compound  case  method  remark  result
V_O+H+F near the interface of amorphous Al₂O₃ on amorphous InGaZn₄O₇  0.2 Å into the amorphous Al2O3 from interface 1  r²SCAN  one site in one model; a nearby site is lower; a lower state of another sort isn't counted; a lower structure may be missing; not checked against measurements  binding energy (positive if bound) relative to a free H atom and a free F atom (charge +2 before and after) 8.01 eV; binding energy (positive if bound) relative to a free H atom and a free F atom (Fermi level at the VBM of amorphous InGaZn4O7) 8.01 eV; binding energy (positive if bound) relative to a free H atom and a free F atom (Fermi level at mid-gap of amorphous InGaZn4O7) 8.01 eV; binding energy (positive if bound) relative to a free H atom and a free F atom (Fermi level at the CBM of amorphous InGaZn4O7) 8.01 eV
vacant oxygen site to which H and F have been added near the boundary between an amorphous SiO₂ film and the underlying amorphous InGaZnO₄ (model #2)  3.2 Å into the amorphous InGaZnO4 from interface 1  HSE06  one site in one model; a nearby site is lower; a lower state of another sort isn't counted; a lower structure may be missing; not checked against measurements  binding energy (positive if bound) relative to a free H atom and a free F atom (charge +2 before and after) 8.17 eV; binding energy (positive if bound) relative to a free H atom and a free F atom (Fermi level at the VBM of amorphous InGaZnO4) 8.17 eV; binding energy (positive if bound) relative to a free H atom and a free F atom (Fermi level at mid-gap of amorphous InGaZnO4) 8.17 eV